Simulation summary

| Crystal | Space group | System | Functional | Result |
|---|---|---|---|---|
| ordered Ta0.6Nb0.4 | R-3m | - | PBEsol | min. optical phonon freq. at Γ (imag. as negative) 108.5 cm⁻¹ |
| AuPS2 | Cm | +1.6% uniaxial strain along [001] | r2SCAN+D3(BJ) | min. optical phonon freq. at Γ (imag. as negative) 92.80 cm⁻¹ |
| AlAgRu4Mo2 | R-3m | -3.6% uniaxial strain along [0001] | PBEsol | min. optical phonon freq. at Γ (imag. as negative) 112.4 cm⁻¹ |
| Cu2AgSbSe4 | I-42m | - | r²SCAN | min. optical phonon freq. at Γ (imag. as negative) 30.35 cm⁻¹; average κL at 300 K 1.387 W/m-K; lattice thermal conductivity κ⊥ (normal to c) at 300 K 1.512 W/m-K; c-axis lattice thermal conductivity at 300 K 1.135 W/m-K; isotropic average of the lattice thermal conductivity tensor at 300 K in the absence of isotopic disorder 1.389 W/m-K |
| AlCuNi2 | I4/mmm | +1% biaxial strain in the (001) plane | r²SCAN | min. optical phonon freq. at Γ (imag. as negative) 197.0 cm⁻¹ |
| ordered Cd0.5Zn0.5S0.875Se0.125 | P3m1 | - | Stillinger-Weber (force field) | min. optical phonon freq. at Γ (imag. as negative) 30.55 cm⁻¹ |
| Ag3RbS2 | P-4m2 | at 0.5 GPa | PET-OMat-S (machine-learned potential) | min. optical phonon freq. at Γ (imag. as negative) -75.75 cm⁻¹ |
| Sc3GeSe2 | Immm | -3% uniaxial strain along [100] | MACE-MPA-0 (machine-learned potential) | min. optical phonon freq. at Γ (imag. as negative) 91.58 cm⁻¹ |